DFT results

When C1 Ge4 Hf1 Si4 (space group No. 160) is calculated with r2SCAN meta-GGA, the mass density is 5.112 g/cm3, the mean NN distance is 2.260 Å, the unit-cell edge length a is 3.580 Å, the c-axis length is 52.09 Å and the Hf-site bond length averaged over the 4 nearest neighbours is 2.813 Å.

When Al2 Bi1 La1 O6 (space group No. 121) is calculated with DFT (PBEsol), the mass density is 7.700 g/cm3, the mean NN distance is 2.016 Å, the unit-cell edge length a is 5.312 Å, the c-axis length is 7.611 Å and the Bi-site bond length averaged over the 4 nearest neighbours is 2.452 Å.

We ran rev-vdW-DF2 on W2STe3 (space group P3m1) and found that its mass density is 9.285 g/cm3, its mean NN distance is 2.637 Å, its unit-cell edge length a is 3.438 Å, its c-axis length is 13.67 Å and its W-site bond length averaged over the 6 nearest neighbours is 2.661 Å.

We ran DFT (PBEsol) on NaH (space group Fm-3m) (-2.25% biaxial strain in the (001) plane) and found that its mass density is 1.496 g/cm3, its mean NN distance is 2.343 Å, its shortest Na–neighbor distance in the first coordination shell is 2.343 Å, its longest Na–X distance (X = first-shell neighbor) is 2.426 Å and its out-of-plane strain ε⊥ for the (001) orientation is 1.194 %. In the lab, unstrained NaH (rock-salt, Fm-3m) shows a density of 1.36 g/cm³.